Computed values

formula; space group; system; functional; remark; ω_max(Γ) [1/cm]
Nb8AsP7; Cmm2; -; r2SCAN meta-GGA; without LO-TO splitting; 392
ZnAl4Sb4S; R3m; +3.38% shear, axes [0001] and [1-100]; PET-OMat-S (machine-learned potential); without LO-TO splitting; 421
Sr2NbO4; I4/mmm; +2% uniaxial strain along [110]; r2SCAN meta-GGA; without LO-TO splitting; 612
ordered InSb0.75P0.25; Cm; -; r2SCAN meta-GGA; without LO-TO splitting; 283
ordered Hg0.25Zn0.75S0.25Te0.75; R3m; -; MACE-MPA-0 (machine-learned potential); without LO-TO splitting; 274
Cs2Cd2SnTe4; C2/m; -; PET-MAD-S 1.6 (machine-learned potential); without LO-TO splitting; 159
BeCd3STe3; R3m; -; DFT (PBEsol); without LO-TO splitting; 463
W2RhNi; Pmm2; -; MACE-MPA-0 (machine-learned potential); without LO-TO splitting; 193
LaAl; Pm-3m; -; PET-OMAD-S (machine-learned potential); without LO-TO splitting; 190
ordered Zn0.2Cd0.8S0.2Se0.8; Imm2; +1.5% shear, axes [100] and [010]; HSE06 hybrid DFT; without LO-TO splitting; 271
AuF2; Cmce; -; vdW-DF2; without LO-TO splitting; 429
CuAuSn; R-3m; -; DFT (PBEsol); without LO-TO splitting; 200
V3CuN; Pm-3m; -; SOGGA11; without LO-TO splitting; 706
CsNdO2; R-3m; at 2 GPa; r2SCAN meta-GGA; without LO-TO splitting; 443
Bi2S2Se; R-3m; +0.8% strain applied along the [1-100] axis; r²SCAN+D3(BJ); without LO-TO splitting; 259
ordered Mg0.2Cd0.8Se0.4Te0.6; R3m; -; PET-OMat-S (machine-learned potential); without LO-TO splitting; 262